Simulation summary

crystal & symmetry & case & method & remark & magnetic moment [Bohr magnetons per atom] \\
\hline
Cu$_{2}$NiCo & R3m & (11-20)-oriented surface, 7.4 Å thick layer & r²SCAN & - & 0.7 \\
Pt$_{2}$Co & I4$_{1}$/amd & (1 1 0)-oriented surface, 6.7 Å thick layer & GGA-PBEsol & - & 0.9 \\
FeCaO$_{2}$Cl & C2/m & (1 0 0)-oriented surface, 18.7 Å thick layer & HSE03 & not the ground state & 0.9 \\
AgCeSi$_{2}$ & Cmcm & (0 0 1)-oriented surface, 4.1 Å thick layer & GGA-PBEsol & - & 0.1 \\
Ni$_{2}$RhFe & I4/mmm & (1 0 0)-oriented surface, 8.9 Å thick layer & r²SCAN & - & 1.4 \\
FeRb$_{2}$H$_{4}$ & I4/mmm & - & r²SCAN & - & 0.3 \\
Ni$_{3}$CoFe & Cmcm & - & r²SCAN & - & 1.4 \\
AlNi$_{7}$ & I4/mmm & (1 0 0)-oriented surface, 8.7 Å thick layer & r²SCAN+rVV10 & - & 0.5 \\
AgNi$_{6}$Ir & Fmmm & - & r²SCAN & - & 0.7 \\
CoPuC$_{2}$ & Amm2 & (0 1 0)-oriented surface, 9.0 Å thick layer & rVV10 & doubtful & 1.2 \\
Co$_{2}$LaP$_{2}$ & P4/nmm & (1 0 0)-oriented surface, 6.0 Å thick layer & SOGGA & - & 0.1 \\
VHf$_{2}$S$_{4}$Se$_{2}$ & C2/m & 2D form, 2 monolayers & LDA & - & 0.1 \\